Calculations on interstitial B in zinc-blende GaAs (F-43m) (charge +1) with HSE06 (remark: from a small supercell, whose images affect the defect strongly) yield a shortest B–Ga interatomic distance of 1.96 Å, a radial force constant of the shortest B–Ga pair of 14.8 eV/Å², a d(B–As) for the 3 closest As atoms of 2.13 Å and a radial force constant k_r between B and each of its 3 nearest As neighbours of 6.1 eV/Å². Calculations on a B atom occupying a P lattice site (BP) in zinc-blende gallium phosphide (charge state -2) with HSE06 yield a d(B–Ga) for the 4 closest Ga atoms of 2.07 Å and a radial force constant k_r between B and each of its 4 nearest Ga neighbours of 8.4 eV/Å².